Computed values

compound, system, method, remark, ¹⁷O C_Q [MHz]
underdense amorphous InGaZnO4 of density 5.53 g/cm³, "O atom (bonded to 1 In, 1 Ga and 1 Zn; 3.26 Å from the defect) at an O vacancy (charge +2; the missing O was bonded to 1 In, 1 Ga and 1 Zn; nearest metals Zn at 2.4 Å, In at 2.5 Å, Ga at 2.7 Å, Zn at 3.0 Å and In at 3.2 Å)", HSE06 on r2SCAN geometries, such values missed their lab check; a learned potential made the glass, 5.82